First-principles data

| Formula | Space group | Case | Theory | Remark | Surface energy [J/m²] |
|---|---|---|---|---|---|
| MnCo5Zn2 | #139 | (100) surface plane, 6.0 Å thick film | hybrid DFT (HSE06) | doubtful: it includes the strain energy of another functional's geometry | 1.54 |
| MnCu2In | #225 | (110) surface plane, 6.5 Å thick film | DFT (r2SCAN) | - | 1.22 |
| LaCo2Ga5 | Immm | (100) surface, 9.9 Å film | DFT (LDA) | doubtful: it includes the strain energy of another functional's geometry | 1.55 |
| Sc3Se2S | #71 | (001) surface plane, 22.8 Å thick film | DFT-PBEsol | - | 0.80 |
| Ti2TaNi2Al5 | #127 | (100) surface plane, 8.6 Å thick film | hybrid DFT (HSE06) | doubtful: it includes the strain energy of another functional's geometry | 1.61 |
| IrRhCoAl3 | #99 | (110) surface plane, 8.3 Å thick film | DFT-PBEsol | - | 2.26 |
| HfVO4 | #14 | (001) surface plane, 9.7 Å thick film | DFT-PBEsol | - | 0.99 |
| RhZnSn | #216 | (110) surface plane, 4.3 Å thick film | PET-OMAD-S (machine-learned potential) | - | 1.11 |
| YAlC | Cmcm | (110) surface, 6.5 Å film | DFT (r2SCAN) | - | 1.93 |
| Ti2Pt | I4/mmm | (100) surface, 9.4 Å film | r²SCAN+SOC | - | 2.40 |
| LaAu2ZnGa2 | #164 | (11-20) surface plane, 4.4 Å thick film | DFT-PBEsol | - | 1.02 |
| SrGaAlSe4 | #125 | (101) surface plane, 9.6 Å thick film | PBEsol+D3 | doubtful: it includes the strain energy of another functional's geometry | 0.80 |
| V4Ru4Ni5 | I4/m | (100) surface, 13.8 Å film | DFT (LDA) | doubtful: it includes the strain energy of another functional's geometry | 3.49 |
| MoAl | #129 | (100) surface plane, 4.8 Å thick film | vdW-DF-cx | doubtful: it includes the strain energy of another functional's geometry | 2.91 |
| VW5Mo6 | Immm | (001) surface, 19.9 Å film | PET-OMAD-S (machine-learned potential) | - | 3.23 |
| Mg3Si2 | P43212 | (100) surface, 5.2 Å film | PET-MAD-S 1.6 (machine-learned potential) | - | 0.74 |
| In2AlSb3 | #8 | (010) surface plane, 8.6 Å thick film | DFT-PBEsol | - | 0.46 |
| Ti6WAl5 | Cmmm | (010) surface, 6.2 Å film | SevenNet-0 (machine-learned potential) | - | 1.71 |
| EuGa2Al2 | #139 | (100) surface plane, 8.4 Å thick film | hybrid DFT (HSE06) | doubtful: it includes the strain energy of another functional's geometry | 0.89 |
| VIr2 | #141 | (001) surface plane, 17.3 Å thick film | optB88-vdW | doubtful: it includes the strain energy of another functional's geometry | 3.70 |
| TiNb2Ru3 | #164 | (10-10) surface plane, 3.8 Å thick film | DFT-PBEsol | - | 2.67 |
| Ca2Ti2SnO8 | C2/m | (110) surface, 15.8 Å film | LDA+U | doubtful: it includes the strain energy of another functional's geometry | 1.22 |
| RaAs2O6 | #162 | (10-11) surface plane, 10.4 Å thick film | r²SCAN+D3(BJ)-ATM | - | 0.67 |
| ordered K0.6Na0.4I | #71 | (010) surface plane, 3.4 Å thick film | DFT (r2SCAN) | - | 0.12 |
| Ti2TaNbC3 | #160 | (11-20) surface plane, 4.6 Å thick film | r²SCAN+SOC | doubtful: it includes the strain energy of another functional's geometry | 3.37 |
| Mg2HfO4 | #12 | (100) surface plane, 10.6 Å thick film | rev-vdW-DF2 | doubtful: it includes the strain energy of another functional's geometry | 0.85 |
| RaSr2F6 | #139 | (100) surface plane, 8.4 Å thick film | DFT-PBEsol | - | 0.47 |
| ordered Cd0.8Hg0.2S0.6Te0.4 | #8 | (010) surface plane, 8.6 Å thick film | r²SCAN+D4 | - | 0.38 |
| Zr5Ru4Ni | #123 | (110) surface plane, 9.1 Å thick film | MACE-MPA-0 (machine-learned potential) | - | 1.73 |
| BaYPt2P2 | P-3m1 | (11-20) surface, 4.1 Å film | HSE12s | doubtful: it includes the strain energy of another functional's geometry | 1.10 |
| Pd4Cu3Al2 | #164 | (11-20) surface plane, 8.4 Å thick film | EAM (force field) | - | 1.35 |
| ordered Mg0.8Zn0.2Cu | #123 | (110) surface plane, 6.5 Å thick film | SevenNet-0 (machine-learned potential) | - | 0.86 |